DFT results

According to rev-vdW-DF2, Ru(101̄5) with adsorbed cyclo-CH(CH₂CH₃)CH₂CH₂CH₂CH₂ has a shortest bond from adsorbate C to surface Ru of 2.54 Å, a shortest bond from adsorbate H to surface Ru of 2.00 Å, a longest C-C bond length within the adsorbate of 1.55 Å and a C-H bond length within the adsorbate of 1.14 Å.